DFT-PBEsol predicts that the Σ51 (551)[1-10] symmetric tilt grain boundary in fcc Cu (elongated normal to the grain boundary at 0 K with transverse dimensions constrained, 48-site bicrystal of least width 2.5 Å, boundaries separated by 12 Å, 450 eV plane-wave cutoff, strain based on the clean bicrystal's length, positive values tensile) has a tensile stress at 0% strain of -0.3 GPa, a tensile stress at 3% strain of 5.6 GPa, a tensile stress at 6% strain of 10.1 GPa, a tensile stress at 9% strain of 13.6 GPa, a tensile stress at 12% strain of 16.3 GPa and a tensile stress at 15% strain of 17.8 GPa.

harmonic transition-state theory on rev-vdW-DF2 gives the reaction Zr(CH3O)(MeCp)(CH3)* → Zr(CH3O)(MeCp)* + CH3* on Si-terminated ZrSi2(021) (axes c < a < b) (remark: this method missed its lab check on barriers; DFT didn't follow the whole path) a log10(kf/s⁻¹) at 200 °C of 9.0, a log10(kf/s⁻¹) at 300 °C of 9.6, a log10(kf/s⁻¹) at 400 °C of 10.0 and a log10(k_rev/s⁻¹) at 300 °C, per site at unit coverages of 0.4.